Relaxed structures from a DFT study of interstitial F at the C core of the Lomer edge dislocation in SiC (F-43m)

They can include metastable forms and reference structures, such as a clean host or a free molecule. Learned potentials proposed many of the starting structures, and made any amorphous part.

The defect in the dipole's cell (C280FSi280, charge +1), relaxed in r2SCAN:
561
Lattice="15.3561 -15.482 -1.5404 15.3562 15.482 1.5401 0 0 12.3218" pbc="T T T"
Si 15.343 -13.805 0
C 16.984 -12.72 0
C 13.948 -12.631 0
Si 15.747 -9.394 0
Si 18.822 -9.447 -0.001
Si 12.736 -9.318 0
Si 9.726 -9.21 0
C 20.422 -8.36 -0.002
C 14.273 -8.266 0
C 17.309 -8.307 -0.001
C 8.184 -8.201 0
C 11.266 -8.211 0
Si 6.646 -5.166 0
Si 9.719 -5.166 0
Si 12.723 -5.076 0
Si 15.711 -4.996 -0.001
Si 18.784 -4.966 -0.005
Si 21.902 -4.93 -0.019
Si 25.097 -4.886 0.014
C 8.183 -4.18 0
C 5.176 -4.062 0
C 11.188 -4.062 0
C 14.15 -3.91 0
C 17.189 -3.867 0
C 20.291 -3.811 -0.003
C 26.749 -3.791 0.002
C 23.463 -3.729 -0.003
Si 7.038 -1.042 0
Si 9.334 -1.042 0
Si 4.188 -0.678 0
Si 12.188 -0.679 0
Si 1.152 -0.577 -0.003
Si 15.234 -0.585 -0.001
Si 18.328 -0.519 -0.002
Si 28.797 -0.484 -0.02
Si 21.512 -0.38 -0.003
C 15.101 -14.891 1.543
Si 17.131 -11.627 1.542
Si 14.089 -11.547 1.545
C 18.761 -10.561 1.541
C 15.673 -10.483 1.542
C 12.682 -10.372 1.542
Si 8.183 -7.188 1.54
Si 11.265 -7.19 1.54
Si 14.277 -7.199 1.541
Si 17.31 -7.2 1.541
Si 20.41 -7.221 1.54
Si 23.527 -7.219 1.54
C 6.637 -6.181 1.54
C 9.728 -6.181 1.54
C 12.769 -6.122 1.54
C 15.775 -6.087 1.54
C 18.846 -6.085 1.54
C 21.958 -6.056 1.54
Si 8.183 -3.178 1.54
Si 5.253 -3.021 1.54
Si 11.114 -3.02 1.54
Si 14.018 -2.825 1.54
Si 17.044 -2.766 1.54
Si 20.115 -2.692 1.54
Si 23.09 -2.741 1.54
Si 26.984 -2.722 1.54
C 6.77 -2.05 1.54
C 9.597 -2.051 1.54
C 3.936 -1.758 1.541
C 12.431 -1.76 1.54
C 15.435 -1.672 1.54
C 18.49 -1.617 1.54
C 28.598 -1.568 1.54
C 21.59 -1.532 1.54
F 24.166 -1.478 1.54
C 25.975 -1.169 1.54
Si 6.241 1.435 1.54
Si 10.136 1.433 1.54
Si 3.062 1.601 1.54
Si 13.32 1.596 1.54
Si 16.41 1.659 1.54
Si 19.435 1.75 1.54
Si 27.702 1.807 1.54
Si 22.271 2.062 1.54
Si 24.85 2.094 1.54
C 8.185 2.409 1.54
C 4.786 2.656 1.54
C 11.59 2.655 1.54
C 14.758 2.754 1.54
C 17.814 2.821 1.54
C 20.712 3.026 1.54
C 26.402 3.054 1.54
C 23.548 3.312 1.54
Si 6.616 5.941 1.539
Si 9.749 5.943 1.54
Si 12.901 6.036 1.54
Si 15.984 6.078 1.54
Si 18.994 6.154 1.54
Si 22 6.268 1.54
C 8.18 7.109 1.539
C 11.294 7.13 1.54
C 14.416 7.173 1.54
C 17.455 7.21 1.54
C 20.459 7.267 1.54
Si 18.998 10.405 1.54
Si 12.918 10.519 1.537
Si 16.005 10.487 1.54
C 14.52 11.623 1.542
C 17.569 11.573 1.541
Si 15.336 -13.806 3.088
C 16.98 -12.72 3.082
C 13.944 -12.629 3.091
Si 15.747 -9.394 3.083
Si 18.821 -9.447 3.083
Si 12.735 -9.317 3.083
Si 9.725 -9.21 3.081
C 20.422 -8.36 3.083
C 14.273 -8.266 3.082
C 17.308 -8.307 3.082
C 8.183 -8.201 3.08
C 11.265 -8.211 3.081
Si 6.646 -5.166 3.081
Si 9.719 -5.166 3.081
Si 12.723 -5.076 3.081
Si 15.711 -4.995 3.082
Si 18.784 -4.966 3.085
Si 21.902 -4.93 3.1
Si 25.097 -4.886 3.067
C 8.182 -4.18 3.081
C 5.176 -4.062 3.081
C 11.188 -4.062 3.081
C 14.149 -3.91 3.081
C 17.19 -3.866 3.081
C 20.291 -3.81 3.084
C 26.749 -3.791 3.079
C 23.463 -3.729 3.084
Si 7.038 -1.042 3.081
Si 9.334 -1.042 3.081
Si 4.188 -0.678 3.082
Si 12.188 -0.679 3.081
Si 1.152 -0.577 3.084
Si 15.234 -0.585 3.081
Si 18.328 -0.519 3.083
Si 28.797 -0.484 3.1
Si 21.512 -0.38 3.084
C 5.902 0.377 3.081
C 10.472 0.376 3.081
C 2.813 0.518 3.081
C 13.567 0.513 3.081
C 16.652 0.572 3.081
C 19.749 0.66 3.08
C 27.426 0.744 3.113
C 22.746 1.027 3.074
C 24.403 1.064 3.073
Si 8.185 3.576 3.081
Si 4.909 3.761 3.081
Si 11.464 3.759 3.081
Si 14.605 3.846 3.081
Si 17.656 3.91 3.081
Si 20.612 4.087 3.079
Si 26.484 4.107 3.084
Si 23.544 4.282 3.079
C 6.595 4.783 3.081
C 9.775 4.783 3.081
C 12.967 4.92 3.081
C 16.066 4.986 3.081
C 19.056 5.096 3.079
C 22.012 5.26 3.08
C 25.073 5.265 3.08
Si 11.292 8.272 3.081
Si 14.408 8.281 3.081
Si 17.445 8.279 3.08
Si 20.457 8.289 3.081
C 9.729 9.442 3.081
C 12.863 9.402 3.081
C 15.943 9.395 3.081
C 18.952 9.358 3.081
Si 14.68 12.721 3.081
Si 17.705 12.657 3.081
C 16.288 13.819 3.081
Si 25.722 -0.235 3.165
C 15.077 -14.901 4.621
Si 17.128 -11.628 4.624
Si 14.086 -11.549 4.629
C 18.76 -10.562 4.623
C 15.671 -10.483 4.625
C 12.679 -10.371 4.623
Si 8.182 -7.188 4.621
Si 11.265 -7.189 4.621
Si 14.279 -7.198 4.622
Si 17.313 -7.198 4.624
Si 20.416 -7.218 4.628
Si 23.534 -7.212 4.622
C 6.637 -6.181 4.621
C 9.728 -6.181 4.621
C 12.77 -6.122 4.621
C 15.778 -6.086 4.622
C 18.852 -6.084 4.625
C 21.965 -6.055 4.633
Si 8.184 -3.177 4.621
Si 5.251 -3.02 4.621
Si 11.118 -3.02 4.621
Si 14.03 -2.825 4.621
Si 17.079 -2.764 4.621
Si 20.229 -2.677 4.622
Si 26.849 -2.66 4.62
Si 23.512 -2.528 4.608
C 6.769 -2.05 4.621
C 9.599 -2.051 4.621
C 3.932 -1.759 4.621
C 12.438 -1.76 4.621
C 15.453 -1.673 4.621
C 18.544 -1.617 4.62
C 28.546 -1.602 4.617
C 21.751 -1.49 4.619
C 25.351 -1.464 4.595
Si 6.239 1.435 4.622
Si 10.137 1.433 4.621
Si 3.059 1.601 4.623
Si 13.321 1.596 4.622
Si 16.41 1.658 4.622
Si 19.433 1.75 4.622
Si 27.695 1.805 4.65
Si 22.261 2.065 4.615
Si 24.843 2.094 4.628
C 8.185 2.409 4.621
C 4.784 2.656 4.622
C 11.591 2.655 4.621
C 14.758 2.754 4.621
C 17.812 2.822 4.621
C 20.706 3.03 4.617
C 26.396 3.056 4.627
C 23.543 3.312 4.617
Si 6.616 5.941 4.622
Si 9.749 5.943 4.621
Si 12.901 6.036 4.621
Si 15.983 6.078 4.621
Si 18.994 6.153 4.62
Si 22 6.267 4.62
C 8.18 7.109 4.622
C 11.294 7.13 4.621
C 14.416 7.173 4.621
C 17.454 7.21 4.62
C 20.459 7.267 4.62
Si 18.998 10.404 4.621
Si 12.918 10.519 4.625
Si 16.005 10.487 4.621
C 14.52 11.623 4.619
C 17.569 11.573 4.621
Si 15.322 -13.814 6.161
C 16.973 -12.724 6.161
C 13.924 -12.645 6.161
Si 15.749 -9.391 6.162
Si 18.824 -9.445 6.163
Si 12.735 -9.315 6.161
Si 9.723 -9.209 6.161
C 20.426 -8.358 6.165
C 14.274 -8.264 6.162
C 17.311 -8.305 6.163
C 8.182 -8.2 6.161
C 11.265 -8.21 6.161
Si 6.646 -5.166 6.161
Si 9.72 -5.165 6.161
Si 12.727 -5.075 6.161
Si 15.722 -4.992 6.161
Si 18.808 -4.954 6.162
Si 21.955 -4.88 6.162
Si 25.12 -4.872 6.158
C 8.183 -4.18 6.161
C 5.176 -4.062 6.161
C 11.191 -4.062 6.161
C 14.157 -3.909 6.161
C 17.206 -3.864 6.161
C 20.328 -3.796 6.162
C 26.753 -3.786 6.157
C 23.542 -3.683 6.152
Si 7.037 -1.042 6.161
Si 9.334 -1.042 6.161
Si 4.181 -0.678 6.162
Si 12.192 -0.68 6.161
Si 1.134 -0.58 6.162
Si 15.241 -0.586 6.161
Si 18.345 -0.521 6.162
Si 28.746 -0.507 6.164
Si 21.541 -0.369 6.163
Si 25.55 -0.359 6.163
C 5.899 0.377 6.161
C 10.474 0.376 6.161
C 2.804 0.516 6.161
C 13.571 0.513 6.161
C 16.658 0.571 6.161
C 19.756 0.663 6.161
C 27.343 0.684 6.162
C 22.728 1.057 6.16
C 24.366 1.064 6.16
Si 8.186 3.576 6.162
Si 4.908 3.76 6.162
Si 11.464 3.76 6.162
Si 14.604 3.847 6.162
Si 17.655 3.911 6.161
Si 20.609 4.088 6.159
Si 26.48 4.108 6.166
Si 23.541 4.281 6.16
C 6.595 4.783 6.162
C 9.775 4.784 6.162
C 12.967 4.921 6.162
C 16.065 4.987 6.161
C 19.054 5.097 6.16
C 22.011 5.26 6.16
C 25.069 5.266 6.161
Si 11.292 8.279 6.16
Si 14.408 8.283 6.162
Si 17.445 8.279 6.161
Si 20.457 8.288 6.161
C 12.864 9.405 6.163
C 15.944 9.396 6.161
C 18.952 9.358 6.161
C 9.733 9.456 6.156
Si 14.648 12.725 6.162
Si 17.697 12.658 6.162
C 16.276 13.814 6.16
C 15.076 -14.901 7.701
Si 17.128 -11.629 7.699
Si 14.086 -11.549 7.694
C 18.76 -10.563 7.701
C 15.671 -10.484 7.698
C 12.679 -10.371 7.699
Si 8.183 -7.187 7.702
Si 11.267 -7.189 7.701
Si 14.282 -7.196 7.701
Si 17.319 -7.194 7.701
Si 20.428 -7.206 7.701
Si 23.541 -7.205 7.701
C 6.637 -6.181 7.702
C 9.729 -6.18 7.701
C 12.772 -6.121 7.701
C 15.782 -6.084 7.701
C 18.861 -6.078 7.701
C 21.985 -6.033 7.701
Si 8.184 -3.177 7.701
Si 5.25 -3.02 7.701
Si 11.119 -3.02 7.701
Si 14.033 -2.825 7.701
Si 17.086 -2.763 7.701
Si 20.245 -2.671 7.701
Si 26.839 -2.664 7.701
Si 23.538 -2.532 7.701
C 6.769 -2.051 7.701
C 9.6 -2.051 7.701
C 3.93 -1.76 7.701
C 12.44 -1.761 7.701
C 15.457 -1.674 7.701
C 18.551 -1.617 7.701
C 28.535 -1.608 7.701
C 21.764 -1.486 7.701
C 25.323 -1.479 7.701
Si 6.237 1.434 7.701
Si 10.137 1.433 7.701
Si 3.053 1.599 7.702
Si 13.322 1.595 7.701
Si 16.412 1.657 7.701
Si 19.434 1.75 7.701
Si 27.659 1.768 7.701
Si 22.255 2.076 7.701
Si 24.836 2.084 7.701
C 8.186 2.408 7.702
C 4.782 2.655 7.702
C 11.591 2.655 7.702
C 14.758 2.754 7.701
C 17.812 2.822 7.701
C 20.701 3.036 7.701
C 26.388 3.049 7.701
C 23.543 3.314 7.701
Si 6.619 5.944 7.702
Si 9.75 5.945 7.702
Si 12.901 6.039 7.701
Si 15.983 6.079 7.702
Si 18.994 6.153 7.701
Si 21.999 6.266 7.701
C 8.185 7.113 7.702
C 11.295 7.133 7.701
C 14.416 7.175 7.702
C 17.454 7.21 7.701
C 20.459 7.267 7.701
Si 18.997 10.405 7.702
Si 12.915 10.534 7.702
Si 16.003 10.49 7.702
C 14.52 11.622 7.701
C 17.568 11.573 7.701
Si 15.336 -13.806 9.235
C 16.98 -12.721 9.24
C 13.944 -12.63 9.231
Si 15.748 -9.394 9.239
Si 18.824 -9.446 9.239
Si 12.736 -9.317 9.239
Si 9.725 -9.21 9.241
C 20.426 -8.359 9.237
C 14.274 -8.266 9.24
C 17.311 -8.306 9.239
C 8.183 -8.201 9.242
C 11.266 -8.211 9.241
Si 6.647 -5.166 9.242
Si 9.721 -5.165 9.242
Si 12.728 -5.075 9.241
Si 15.722 -4.992 9.241
Si 18.808 -4.954 9.24
Si 21.955 -4.88 9.241
Si 25.12 -4.872 9.245
C 8.184 -4.18 9.242
C 5.176 -4.062 9.242
C 11.191 -4.062 9.242
C 14.157 -3.909 9.241
C 17.206 -3.864 9.241
C 20.328 -3.796 9.241
C 26.753 -3.786 9.245
Si 7.037 -1.042 9.241
Si 9.334 -1.042 9.241
Si 4.181 -0.678 9.241
Si 12.192 -0.68 9.241
Si 1.134 -0.581 9.241
Si 15.241 -0.586 9.241
Si 18.345 -0.521 9.241
Si 28.746 -0.507 9.238
Si 21.541 -0.369 9.24
Si 25.55 -0.359 9.239
C 5.899 0.376 9.242
C 10.474 0.376 9.242
C 2.804 0.516 9.242
C 13.571 0.513 9.241
C 16.658 0.571 9.241
C 19.756 0.663 9.242
C 27.343 0.684 9.24
C 22.728 1.056 9.242
C 24.366 1.064 9.243
Si 8.186 3.576 9.241
Si 4.909 3.76 9.241
Si 11.464 3.76 9.241
Si 14.604 3.847 9.241
Si 17.655 3.911 9.242
Si 20.609 4.088 9.244
Si 26.48 4.108 9.237
Si 23.541 4.28 9.242
C 6.596 4.783 9.241
C 9.776 4.784 9.242
C 12.967 4.922 9.241
C 16.065 4.987 9.242
C 19.054 5.097 9.243
C 22.011 5.259 9.243
C 25.069 5.266 9.241
Si 11.294 8.282 9.242
Si 14.407 8.286 9.242
Si 17.445 8.28 9.242
Si 20.457 8.289 9.242
C 12.865 9.409 9.242
C 15.944 9.396 9.242
C 18.952 9.358 9.242
C 9.741 9.456 9.242
Si 14.642 12.725 9.242
Si 17.694 12.659 9.242
C 16.271 13.813 9.242
C 23.542 -3.683 9.25
C 15.101 -14.891 10.779
Si 17.131 -11.627 10.78
Si 14.09 -11.548 10.777
C 18.762 -10.561 10.78
C 15.673 -10.484 10.78
C 12.682 -10.372 10.78
Si 8.183 -7.188 10.782
Si 11.266 -7.19 10.781
Si 14.279 -7.199 10.781
Si 17.313 -7.199 10.779
Si 20.416 -7.219 10.775
Si 23.534 -7.212 10.78
C 6.637 -6.181 10.782
C 9.729 -6.181 10.782
C 12.77 -6.122 10.781
C 15.778 -6.087 10.78
C 18.851 -6.085 10.777
C 21.965 -6.055 10.769
Si 8.184 -3.177 10.782
Si 5.251 -3.02 10.782
Si 11.118 -3.02 10.782
Si 14.03 -2.825 10.782
Si 17.079 -2.764 10.781
Si 20.229 -2.678 10.781
Si 26.849 -2.66 10.782
Si 23.512 -2.528 10.795
C 6.769 -2.05 10.782
C 9.599 -2.051 10.782
C 3.932 -1.759 10.782
C 12.438 -1.76 10.782
C 15.453 -1.673 10.782
C 18.544 -1.617 10.782
C 28.546 -1.602 10.785
C 21.751 -1.49 10.784
C 25.351 -1.464 10.807
Si 6.24 1.434 10.781
Si 10.137 1.433 10.781
Si 3.059 1.6 10.78
Si 13.321 1.596 10.781
Si 16.41 1.658 10.78
Si 19.433 1.75 10.781
Si 27.694 1.805 10.752
Si 22.261 2.065 10.787
Si 24.843 2.094 10.774
C 8.186 2.408 10.781
C 4.785 2.655 10.781
C 11.591 2.655 10.781
C 14.757 2.754 10.781
C 17.812 2.822 10.782
C 20.706 3.03 10.786
C 26.396 3.056 10.776
C 23.543 3.312 10.786
Si 6.619 5.944 10.78
Si 9.75 5.945 10.781
Si 12.901 6.038 10.782
Si 15.983 6.079 10.782
Si 18.994 6.153 10.783
Si 22 6.267 10.782
C 8.185 7.113 10.781
C 11.295 7.133 10.782
C 14.416 7.175 10.781
C 17.454 7.21 10.782
C 20.459 7.267 10.782
Si 18.997 10.405 10.781
Si 12.915 10.534 10.781
Si 16.003 10.49 10.781
C 14.52 11.622 10.782
C 17.568 11.573 10.782
Si 25.723 -0.235 12.237
C 5.902 0.377 12.322
C 10.472 0.376 12.322
C 2.813 0.518 12.322
C 13.567 0.513 12.322
C 16.652 0.572 12.321
C 19.749 0.66 12.322
C 27.426 0.744 12.289
C 22.746 1.027 12.328
C 24.403 1.064 12.33
Si 8.186 3.576 12.321
Si 4.91 3.761 12.321
Si 11.464 3.759 12.322
Si 14.605 3.847 12.322
Si 17.656 3.91 12.322
Si 20.612 4.086 12.324
Si 26.484 4.107 12.318
Si 23.544 4.282 12.323
C 6.596 4.783 12.321
C 9.776 4.784 12.321
C 12.968 4.92 12.322
C 16.066 4.987 12.322
C 19.056 5.096 12.323
C 22.013 5.26 12.323
C 25.073 5.265 12.322
Si 11.292 8.279 12.323
Si 14.408 8.283 12.321
Si 17.445 8.279 12.322
Si 20.457 8.289 12.322
C 12.864 9.405 12.32
C 15.943 9.396 12.322
C 18.952 9.359 12.322
C 9.733 9.456 12.327
Si 14.648 12.725 12.321
Si 17.697 12.658 12.321
C 16.276 13.814 12.323
